Calculated properties

1. MoReS3Te (space group Pm), sheet, 3 layers: HSE06+D3(BJ) (remark: doubtful) work function 3.82 eV
2. Al5NiCo2 (space group I4mm, no. 107): SevenNet-0 (machine-learned potential) (remark: without LO-TO splitting) highest zone-center phonon 342 cm⁻¹
3. PdSe2, (11-20) slab, about 8 Å thick: SOGGA work function 4.72 eV
4. Ga2In4SbP5 (space group C2, no. 5): PBEsol volume 24.9 Å³ per atom
5. BaPtAl6 (space group P4/mmm), neutral Al vacancy (5-fold site), 32-atom cell: r2SCAN density of states within about 0.4 eV of the Fermi level 0.330 states/eV per atom
6. CaSrBa2(110) slab (space group P4mm, no. 99), 13.5 Å film: r2SCAN work function 2.54 eV
7. Zn3CoMg2 (space group R-3m, no. 166), neutral Co vacancy, 24-atom cell, from the pure elements: PET-OMat-S (machine-learned potential) formation energy 1.07 eV
8. SrLaIn (space group P63/mmc): PBEsol calculated band gap 0.00 eV
9. BiCa2As (space group P4/mmm, no. 123): PBEsol elastic constant C11 36.12 GPa, elastic constant C12 84.44 GPa, elastic constant C13 17.52 GPa, elastic constant C33 100.8 GPa, elastic constant C44 10.81 GPa
10. NiPtFeMo(100) slab (space group I-4m2, no. 119), 3.6 Å film: BEEF-vdW calculated band gap 0.00 eV
11. AgAu3Ca2 (space group Fmmm, no. 69): r2SCAN density of states within about 0.4 eV of the Fermi level 0.331 states/eV per atom
12. Ca4SrO5(010) slab (space group C2/m, no. 12), 3.4 Å film: HISS (remark: doubtful: it includes the strain energy of another functional's geometry) surface energy 1.26 J/m²
13. α-PbO2-type SnO2, Sn-site Ru, 1 in 8: r2SCAN+D3(BJ) (remark: doubtful: differences from other cells or methods may come from unequal k-meshes, smearings or other settings) largest spin moment on one atom 1.306 μB
14. Zn2Rh3Sb(11-20) slab (space group P-3m1, no. 164), 8.7 Å film: WC density of states within about 0.2 eV of the Fermi level 0.491 states/eV per atom
15. BiPd6Mn (space group P4/mmm, no. 123), Pd-site Ni (next to 2 Bi, 2 Mn and 8 Pd), 1 in 24: r2SCAN lattice constant a 3.998 Å, lattice constant c 7.973 Å, mean distance from the doped site to its 12 nearest neighbours 2.790 Å, change in volume per atom -0.656 %
16. Al4PdSi(110) slab (space group I41/amd, no. 141), 8.4 Å film: LDA work function 4.41 eV
17. Zr8Sc(10-10) slab (space group P6/mmm, no. 191), 22.3 Å film: PBEsol work function 4.24 eV
18. V7WMo4Pd4 (space group I4mm): PBEsol elastic Debye temperature 395.3 K
19. In2Ga4As5Sb (space group C2), Ge substituting for As (site 1 of 3), 1 in 10: r2SCAN substitution energy 1.27 eV
20. V5Ba5O14 (space group P-3m1, no. 164), vanadium-site P (site 2 of 3), 1 in 5: mBEEF density of states within about 0.4 eV of the Fermi level 0.151 states/eV per atom, spin polarisation near the Fermi level 86.63 %, net spin moment of the cell 5 μB, largest spin moment on one atom 2.201 μB
21. V5RhPt4 (space group P4/mmm), (110) surface, 3.8 Å film: HSE12s density of states within about 0.2 eV of the Fermi level 0.808 states/eV per atom
22. Ca3As2P (space group P-62m, no. 189), Ca-site Li (site 2 of 2), 1 in 18: PET-OMAD-S (machine-learned potential) substitution energy 1.85 eV
23. PdPS (space group P213), (001) surface, 14.5 Å film: rMS-RPBEl work function 5.08 eV
24. Zr3Hf5N8 (space group P2/m, no. 10), N-site C (site 1 of 4), 12.5% C: r2SCAN lattice constant a 5.598 Å, lattice constant b 3.217 Å, lattice constant c 10.69 Å, mean distance from the doped site to its 6 nearest neighbours 2.264 Å, change in volume per atom 1.090 %
25. Hf5Zn (space group P4/mmm): MACE-MPA-0 (machine-learned potential) shear modulus (Hill average) 40.51 GPa, Young's modulus (Hill average) 108.6 GPa, elastic constant C11 168.7 GPa, elastic constant C12 67.67 GPa, elastic constant C13 103.4 GPa, elastic constant C33 131.6 GPa
26. YGa3Cu4O8 (space group C2/m): PBEsol volume 12.0 Å³ per atom
27. PtLu2(010) slab (space group Pnma, no. 62), 9.2 Å film: HSE06 calculated band gap 0.00 eV
28. Ni4PdPt2 (space group R3m, no. 160): r2SCAN magnetic moment 0.62 μB per atom
29. Sr2ZnNBi (space group P21/m, no. 11): PBEsol (remark: without LO-TO splitting) highest zone-center phonon 606 cm⁻¹
30. Mo2SSeTe2, Se-site Bi in a sheet, 1 in 6: r2SCAN lattice constant a 3.394 Å, lattice constant b 5.868 Å, height between the outermost atoms 3.979 Å, mean distance from the doped site to its 3 nearest neighbours 2.878 Å, change in area per atom 0.225 %
31. stannite-type CdCu2SiTe4, Te-site Ge, 25% Ge: HSE06 calculated gap between filled and empty levels 0.000 eV
32. AgAuPdLa (space group R3m, no. 160), neutral Au vacancy, 32-atom cell, from the pure elements: r2SCAN-L (remark: doubtful: it includes the strain energy of another functional's geometry) formation energy 1.22 eV